[LAK on r2SCAN geometries] amorphous form of InGaZnO₄, In atom (neighbours O at 2.02, 2.08, 2.10, 2.10 and 2.36 Å; nearest metal Ga at 3.20 Å; 3.57 Å from the defect) at interstitial H (charge 0; as H on metal; nearest metals Zn at 1.7 Å, Zn at 1.7 Å, Ga at 3.1 Å, Ga at 3.2 Å and Zn at 3.4 Å) (remark: a learned potential made the glass; the structure isn't a minimum in HSE06; this form is never the stable one in HSE06): integrated s spin density within the atom's PAW sphere = -0.001 electrons, l = 1 projected spin population in the atom's PAW augmentation sphere = -0.001 electrons, spin-up minus spin-down d occupation in the atom's PAW sphere = 0.001 electrons